Calculated properties

r²SCAN gives Zr2Fe2Ga (P4/mbm) a shortest Fe–Fe bond length of 2.24 Å, a shortest Zr–Fe bond length of 2.66 Å and a shortest Fe–Ga bond length of 2.79 Å.
r²SCAN gives BaZn(CO3)F2 (P63/m) a stiffness coefficient c11 of 143 GPa, a stiffness coefficient c12 of 69.8 GPa, a stiffness coefficient c13 of 39.8 GPa, a stiffness coefficient c33 of 83.1 GPa and a stiffness coefficient c44 of 34.0 GPa.